DFT results

Pd10VTa (C2/m) was studied in r²SCAN, where its ΔE_f equals -0.33 eV atom⁻¹.
Within BLYP, Hf3InN4 (Pm-3m) is found to have an average DOS within approximately ±0.4 eV of the Fermi level of 0.268 states/eV per atom.
Within MACE-MPA-0 (machine-learned potential), IrV4 (C2/m) is found to have a Voigt–Reuss–Hill shear modulus of 82.52 GPa, a polycrystalline Young's modulus (Hill) of 220.5 GPa, a polycrystalline Poisson's ratio ν (Hill average) of 0.336, a polycrystalline P-wave velocity of 5.891 km s⁻¹, a speed of sound (shear waves, polycrystal) of 2.928 km s⁻¹ and a θ_D from the mean sound velocity of 409.2 K.
Within HISS+SOC, ZnZr3N (Pm-3m) (lattice parameters set to Ti3ZnN values) is found to have a theoretical E_g of 0.00 eV.
Within r2SCANh, ordered Mg0.2Zn0.8O (R3m) is found to have a theoretical E_g of 2.35 eV. In the lab, Mg0.2Zn0.8O (alloy, wurtzite, P63mc) shows an optical gap of 3.75 eV (film, 300 K, nominal composition, Mg fraction 0.1725 by EDX, Tauc plot of absorption).
Within PET-OMAD-S (machine-learned potential), Sn8CSi (I-4) is found to have a lowest optical-branch frequency at the BZ center (negative for an imaginary mode) of 43.60 cm^-1.
Within r²SCAN, AuSr2As (R3m) is found to have an average volume per atom of 33.2 Å^3/atom.
Within AM05, AuKH2 (Immm) is found to have a ΔE_f of -0.10 eV atom⁻¹.